Simulation summary

* trigonal Bi8Te7 [P-3m1, #164]: symmetry alone (an inversion centre) mean spin splitting at the Fermi level in r2SCAN 0.000 meV
* orthorhombic Y4Au3Ge [Amm2, #38]: r2SCAN with spin-orbit coupling mean spin splitting at the Fermi level in r2SCAN 80 meV